Within GW (G0W0 from r²SCAN), Zn3S2Se (P63mc) (at 4 GPa) is found to have a theoretical bandgap energy of 3.26 eV.
Within DFT (r2SCAN), orthorhombic Al2NiDy (#63) is found to have a density of states within about 0.2 eV of the Fermi energy of 0.932 states/eV per atom, an electron spin polarization in an energy window around EF of -64.16 % and a highest spin moment of any atom of 4.837 Bohr magnetons.
hexagonal Mn2C (#194) (in the Mn2N lattice) was studied in hybrid DFT (HSE06), where its density of states within about 0.2 eV of the Fermi energy equals 0.380 states/eV per atom, its Voigt–Reuss–Hill shear modulus equals 242.9 GPa, its aggregate Young's modulus Y (VRH) equals 595.2 GPa, its elastic constant C11 equals 613.6 GPa, its elastic constant C12 equals 194.1 GPa and its elastic constant C13 equals 194.9 GPa.
Ba2Bi2O5 (P21/c) (at 3 GPa) was studied in DFT (PBEsol), where its atomic volume equals 17.3 Å³/atom.
Within PET-OMat-S (machine-learned potential), rhombohedral FeBi2TiO6 (#148) ((0001) plane strained biaxially by -1.5%) is found to have an E_strain of 4.398 meV/atom and an average in-plane stress (σxx + σyy)/2 (tensile > 0) of -3.601 GPa.
MgHg2ZnSe4 (R3m) (on the lattice of MgHg2ZnS4) was studied in DFT (PBEsol), where its ⟨dNN⟩ equals 2.431 Å and its average nearest-neighbor distance at the 4-coordinate Se site equals 2.471 Å.
orthorhombic Ga4BPAs4 (#44) was studied in DFT (PBEsol), where its atomic volume equals 20.2 Å³/atom.
tetragonal Cu4Pt5Ni (#123) was studied in DFT (r2SCAN), where its atomic volume equals 13.4 Å³/atom.